Computed values

Q: What does optB88-vdW give for PbHgSe2 (P3m1)?
A: The calculated band gap is 0.44 eV.

Task: estimate the evGW0@r2SCAN result for stannite-type Cu<sub>2</sub>HgSiTe<sub>4</sub> (uniaxial ε_[100] = +1.6%, ε<sub>⊥</sub> = 0).
Answer: calculated band gap 0.42 eV

Q: What does HSE give for AlPd<sub>3</sub> (R-3m)?
A: The calculated band gap is 0.00 eV.

Q: What does r2SCAN+rVV10 give for Ga<sub>2</sub>TeS (R3m) (under 1 GPa)?
A: The calculated band gap is 0.85 eV.

Q: What does LDA give for MgAl2Te4 (P-42m) (on the lattice of MgGa2Te4)?
A: The calculated band gap is 1.43 eV.

Q: What does HISS give for BiInSb<sub>2</sub>Te<sub>6</sub> (Imm2)?
A: The calculated band gap is 0.00 eV.

Q: What does GW (G0W0@HSE06) give for Ruddlesden-Popper Ba<sub>2</sub>SnO<sub>4</sub> (I4/mmm) (+3% uniaxial deformation along [100])?
A: The calculated band gap is 4.85 eV.

Task: estimate the HSEsol result for IrB (Cmcm).
Answer: calculated band gap 0.00 eV

Q: What does r2SCANh give for Ag2SI4 (I4/m)?
A: The calculated band gap is 2.19 eV.

Q: What does r²SCAN give for TaMoIrPt (Pmmm)?
A: The calculated band gap is 0.00 eV.

Task: estimate the HSE result for GaAl5As6 (C222).
Answer: calculated band gap 2.12 eV

Q: What does r²SCAN give for PtNiSi<sub>2</sub> (P4mm)?
A: The calculated band gap is 0.00 eV.

Task: estimate the LDA result for KNaLiAs (R3m) (remark: doubtful: so small a gap may close between the k-points).
Answer: calculated band gap 0.05 eV

Q: What does HSE give for In<sub>4</sub>GaP<sub>5</sub> (R3m) (cell parameters taken from In<sub>4</sub>GaAs<sub>5</sub>)?
A: The calculated band gap is 0.71 eV.
Experiment gives unstrained Ga0.2In0.8P (alloy, F-43m) a band gap of 1.54 eV (single crystal, 300 K, direct, absorption).

Task: estimate the SCAN result for WMo3SSe7 (P3m1) (at 4.5 GPa).
Answer: calculated band gap 0.60 eV

Q: What does WC give for PbLaLiSeTe2 (Cmcm)?
A: The calculated band gap is 1.23 eV.